First-principles data

* CaTiMoO₆ [P312], uniaxially strained by +2% along [0001], zero transverse strain: DFT-PBEsol elastic strain energy 1.398 meV per atom, stress along the uniaxial loading direction (positive for tension) 2.182 GPa
* tin(II) oxide [Pmn2₁], [001]–[100] shear strain: +3.6%: PBE+D3(BJ) elastic strain energy 1.784 meV per atom, shear stress τ 0.863 GPa
* TiO2(B) [C2/m], -3% biaxial strain in the (001) plane: SevenNet-l3i5 (machine-learned potential) elastic strain energy 22.38 meV per atom, direction-averaged in-plane stress σip (positive for tension) -9.734 GPa
* Pb3Ti2SnO9 [P4mm], +0.75% biaxial strain in the (001) plane: DFT-PBEsol elastic strain energy 0.626 meV per atom, direction-averaged in-plane stress σip (positive for tension) 1.105 GPa
* Ti₄VCN₄ [R3m], +0.5% [0001] uniaxial strain: GFN1-xTB (tight binding) elastic strain energy 0.285 meV per atom, stress along the uniaxial loading direction (positive for tension) 1.403 GPa
* AuCu₃Sn₄ [P2/m], under biaxial strain of -0.8% in the (001) plane: SevenNet-0 (machine-learned potential) elastic strain energy 0.541 meV per atom, direction-averaged in-plane stress σip (positive for tension) -0.538 GPa
* Mg₅Hg₃S₄Se₄ [R3m], under biaxial strain of +3% in the (0001) plane: DFT-PBE elastic strain energy 12.17 meV per atom, direction-averaged in-plane stress σip (positive for tension) 2.433 GPa
* ordered LiCl₀.₅Br₀.₅ [R3̄m], [11̄00]–[0001] shear strain: +2.25%: DFT (LDA) elastic strain energy 0.678 meV per atom, shear stress τ 0.558 GPa
* Mg₃Hg₃Se₅S [Cm], (001) biaxial strain, ε∥ = +1.5%, ε⊥ = 0: DFT-PBE elastic strain energy 4.019 meV per atom, direction-averaged in-plane stress σip (positive for tension) 1.508 GPa
* Bi2Te3, sheet, +1.5% biaxial strain in its plane: DFT (LDA) elastic strain energy 3.502 meV per atom, mean in-plane stress (σxx + σyy)/2 (negative in compression) 1.105 N/m
* Ruddlesden-Popper Sr₂ZrO₄ [I4/mmm], under biaxial strain of +1.6% in the (001) plane: rigid-ion Morse (force field) elastic strain energy 7.374 meV per atom, direction-averaged in-plane stress σip (positive for tension) 4.478 GPa
* lithium niobite [P6₃/mmc], -1.2% [0001] uniaxial strain: CHGNet 0.3.0 (machine-learned potential) elastic strain energy 0.409 meV per atom, stress along the uniaxial loading direction (positive for tension) -1.091 GPa
* In2GaSb3 [Imm2], +1.6% uniaxial strain along [010]: DFT-PBE elastic strain energy 1.572 meV per atom, stress along the uniaxial loading direction (positive for tension) 0.904 GPa
* ScBiO₂Te [I4mm], under biaxial strain of -3% in the (110) plane: DFT-PBEsol elastic strain energy 19.45 meV per atom, direction-averaged in-plane stress σip (positive for tension) -5.937 GPa
* orthorhombic calcium dihydride, [001]–[100] shear strain: +4.5%: DFT-PBE elastic strain energy 2.655 meV per atom, shear stress τ 1.587 GPa
* Mg₂SnGeO₆ [R3], (112̄0) biaxial strain, ε∥ = +2%, ε⊥ = 0: DFT-PBE elastic strain energy 9.132 meV per atom, direction-averaged in-plane stress σip (positive for tension) 6.969 GPa